Simulation summary

Ti19MnGe14 (P312)
functional: HSEsol
average DOS within approximately ±0.4 eV of the Fermi level: 0.447 states/eV per atom
DOS spin polarization near E_F: 2.25 %
largest atomic spin magnetic moment: 3.899 μB

InCu3O2 (Ibam), Cd_In defect, x_Cd = 16.7%
functional: LDA
average DOS within approximately ±0.4 eV of the Fermi level: 0.202 states/eV per atom

Ba2Ag4SnGe3 (P-4m2), neutral Sn vacancy, 40-atom cell
functional: PBEsol
average DOS within approximately ±0.4 eV of the Fermi level: 0.506 states/eV per atom

Ca3Mg7Zn4 (C2/m), Cd substituting for Mg (3-fold site), 1 in 21
functional: r2SCAN
average DOS within approximately ±0.4 eV of the Fermi level: 0.515 states/eV per atom

SnSi6CGe6 (P1), V_Ge^0 defect (site 6 of 6), periodic cell with 28 atoms
functional: r2SCAN
average DOS within approximately ±0.4 eV of the Fermi level: 0.180 states/eV per atom

Pt3In4 (R-3m)
functional: PBEsol
average DOS within approximately ±0.4 eV of the Fermi level: 0.417 states/eV per atom

RuPtNiAl3 (P4mm), Zn substituting for Pt, 1 in 4
functional: r2SCAN
average DOS within approximately ±0.4 eV of the Fermi level: 0.319 states/eV per atom

α-SnO (P4/nmm), Sb_Sn defect, x_Sb = 6.25%
functional: r2SCAN+D3(BJ)
average DOS within approximately ±0.4 eV of the Fermi level: 0.073 states/eV per atom

Mg14CuAl (P-6m2)
functional: SG4
average DOS within approximately ±0.4 eV of the Fermi level: 0.352 states/eV per atom

D022 NbAl3, Be_Al defect (site 1 of 2), x_Be = 3.7%
functional: AM05
average DOS within approximately ±0.4 eV of the Fermi level: 0.215 states/eV per atom

La3Pt3Bi4 (I-43d), Hf substituting for La, 16.7% Hf
functional: PBEsol
average DOS within approximately ±0.4 eV of the Fermi level: 0.715 states/eV per atom

MgZr4InC2 (P-6m2)
functional: HSE06
average DOS within approximately ±0.4 eV of the Fermi level: 0.411 states/eV per atom

La2Zn3InAl4 (P-4m2), neutral Al-on-La antisite, 30-atom cell
functional: HSE06
average DOS within approximately ±0.4 eV of the Fermi level: 0.239 states/eV per atom

V5MnSi2 (P-4m2)
functional: r2SCAN
remark: doubtful: the average over energy may be far from the value at the Fermi level itself, and can even change the other way
average DOS within approximately ±0.4 eV of the Fermi level: 0.791 states/eV per atom

W (Im-3m), Re substituting for W, 1 in 32
functional: HSE06
average DOS within approximately ±0.4 eV of the Fermi level: 0.382 states/eV per atom

Sn3Ge2 (I-4m2), V_Sn^0 defect (site 1 of 3), periodic cell with 30 atoms
functional: PBEsol
average DOS within approximately ±0.4 eV of the Fermi level: 0.261 states/eV per atom

B11 TiAg (P4/nmm), In_Ag defect, 1/16 substitution
functional: vdW-DF2
average DOS within approximately ±0.4 eV of the Fermi level: 0.751 states/eV per atom

CaF2-type CoSi2, Sn_Co defect, 1/8 substitution
functional: HSE06
average DOS within approximately ±0.4 eV of the Fermi level: 0.161 states/eV per atom

CaAu4P2 (P42/mnm)
functional: MS-B86bl
average DOS within approximately ±0.4 eV of the Fermi level: 0.207 states/eV per atom

SrPdAuGa2 (Cmme)
functional: HSE06
remark: doubtful: this method may have relaxed the cell to another structure than the given one
average DOS within approximately ±0.4 eV of the Fermi level: 0.395 states/eV per atom

HfTaC2 (R-3m), Ta_Hf^0 defect, periodic cell with 28 atoms
functional: r2SCAN
average DOS within approximately ±0.4 eV of the Fermi level: 0.261 states/eV per atom

1T-VSe2 (P-3m1)
functional: r2SCAN
average DOS within approximately ±0.4 eV of the Fermi level: 0.580 states/eV per atom
DOS spin polarization near E_F: 78.13 %
largest atomic spin magnetic moment: 1.301 μB

Si2C (I41/amd)
functional: EV93
average DOS within approximately ±0.4 eV of the Fermi level: 0.160 states/eV per atom

VWPd (P4/nmm)
functional: PBEsol
average DOS within approximately ±0.4 eV of the Fermi level: 0.747 states/eV per atom

Sn4S6SeTe (P3m1), neutral Se-on-Sn antisite (site 4 of 4), 36-atom cell
functional: r2SCAN+rVV10
average DOS within approximately ±0.4 eV of the Fermi level: 0.155 states/eV per atom

MnTi2O4 (I41/amd), neutral H interstitial, 28-atom cell
functional: PBEsol
average DOS within approximately ±0.4 eV of the Fermi level: 0.426 states/eV per atom
DOS spin polarization near E_F: -33.29 %
net spin magnetic moment per cell: 14.53 μB
largest atomic spin magnetic moment: 3.813 μB

Nb5Se4 (I4/m), Zr_Nb defect (12-fold site), 1/15 substitution
functional: HSE12s
average DOS within approximately ±0.4 eV of the Fermi level: 0.424 states/eV per atom

In4AsSb3 (P-1), S_As defect, 1/4 substitution
functional: PBEsol
average DOS within approximately ±0.4 eV of the Fermi level: 0.519 states/eV per atom

Ru6Pt (P-3m1)
functional: r2SCAN
average DOS within approximately ±0.4 eV of the Fermi level: 0.868 states/eV per atom

La2Pd4AgSi3 (P-4m2), Cu_Pd defect (site 2 of 3), 1/16 substitution
functional: HSE06
average DOS within approximately ±0.4 eV of the Fermi level: 0.430 states/eV per atom

YCu2Zn3 (P6/mmm), Ti substituting for Y, 1 in 6
functional: r2SCAN
average DOS within approximately ±0.4 eV of the Fermi level: 0.451 states/eV per atom

Mg5PdZn2 (Fmmm), Ag_Pd defect, 1/4 substitution
functional: r2SCAN
remark: doubtful
average DOS within approximately ±0.4 eV of the Fermi level: 0.293 states/eV per atom